Computed values

C₁₂H₈FeN₂ [P2₁/m, #11] by r²SCAN+rVV10 => shear modulus 5.1 GPa, tensile modulus 13.5 GPa, Poisson coefficient 0.33, density 1.73 g cm⁻³, modulus of hydrostatic compression 13.0 GPa, elastic anisotropy (universal index) 4.0
Cs₂TlF₅ [C2/m, #12] by HSE06 => calculated E_g 5.05 eV
gillardite (Cu₃Ni(OH)₆Cl₂) by r²SCAN+U => magnitude of the Ni quadrupole coupling constant 0.983 MHz, highest pure quadrupole resonance frequency of nickel 0.508 MHz, oxygen electric field gradient (V_zz) 8.08 ×10²¹ V/m², EFG asymmetry (O) 0.67, magnitude of the O quadrupole coupling constant 5.00 MHz, highest pure quadrupole resonance frequency of oxygen 1.40 MHz
TbY3S6 [P21/m] by r2SCAN => nearest-neighbour bond length d(Y–S) 2.66 Å, nearest-neighbour bond length d(Tb–S) 2.81 Å
TaNb₂Sn [Ama2, #40] by r2SCAN => nearest-neighbour bond length d(Ta–Nb) 2.61 Å, first-neighbor distance r(Nb–Nb) 2.62 Å, nearest-neighbour bond length d(Nb–Sn) 2.95 Å
FrCuScF6 [Imma] by HSE06 => calculated E_g (direct) 4.66 eV, calculated band gap with SOC 4.56 eV
caesium hexafluoroplatinate(IV) [P3̄m1, #164] by r2SCAN => cesium electric field gradient (V_zz) 2.13 ×10²¹ V/m², EFG asymmetry (Cs) 0.00, magnitude of the Cs quadrupole coupling constant 0.177 MHz, highest pure quadrupole resonance frequency of cesium 0.038 MHz, fluorine electric field gradient (V_zz) 21.4 ×10²¹ V/m², EFG asymmetry (F) 0.04
TiGeSe₃ [P1̄, #2] by r²SCAN+rVV10 => elastic constant C24 -0.6 GPa, elastic constant C25 -4.6 GPa, elastic constant C26 -3.2 GPa, elastic constant C34 0.3 GPa, elastic constant C35 -0.2 GPa, elastic constant C36 -0.4 GPa